A neutral H interstitial defect (H_{i}) in Zr2O (P-31m, trigonal) (Zr-rich environment, 27 atoms per supercell) was studied in HSE (remark: doubtful: it includes the strain energy of another functional's geometry), where its defect formation energy equals -0.69 eV. the (110) FeCoNi3 surface (I4mm, tetragonal) (3.5 Å thick film) was studied in DFT-LDA, where its density of electronic states g(E) within roughly 0.2 eV on either side of the Fermi level equals 1.647 states/eV per atom, its degree of spin polarisation around EF equals -76.22 % and its max. atomic spin moment ms equals 3.026 Bohr magnetons.